formula & symmetry & case & method & remark & E$_{bind}$ (> 0 attractive, < 0 repulsive) [eV] \\
\hline
Cu (copper) & #225 & substitutional-interstitial W-B pair (W on the Cu site), 108-site supercell, pair separation 4.12 Å, 1 common host neighbor, B coordinated by 6 Cu & RPBE on rescaled r²SCAN geometries & not checked against measurements; the lone B has another site of nearly the same energy & 0.040 \\
Al (aluminium) & #225 & substitutional-interstitial Mn-H pair (Mn on the Al site), 108-site supercell, pair separation 4.36 Å, 1 common host neighbor, H coordinated by 4 Al & RPBE on rescaled r²SCAN geometries & not checked against measurements; takes r2SCAN's k-mesh correction, which is too large for this functional & -0.010 \\